formula  system  method  remark  segregation energy from the film's middle (negative if favorable) [eV per Be]
a free-standing (0001) film of 7 cation layers cut from wurtzite (P63mc) ZnO  2×2 cell, with 2 × (OH⁻ added on the positive face and H⁺ added on the negative face), doped with 1 Be for Zn per 36 Å² cell, dopants in the outermost cation layer at the polarization's positive face  one-shot HSE06 on r²SCAN+rVV10 orbitals and geometries  the same calculation in r2SCAN+rVV10 missed its lab check  -0.299
a free-standing (001) film of 6 cation layers cut from monoclinic (P21/c) ZrO2  2×1 cell, bare, doped with 1 Be for Zr and 1 O vacancy per 54 Å² cell, dopants in the second cation layer  LDA on r²SCAN+rVV10 geometries  the same calculation in r2SCAN+rVV10 missed its lab check; the doped film is only metastable with the dopants in the middle  -0.616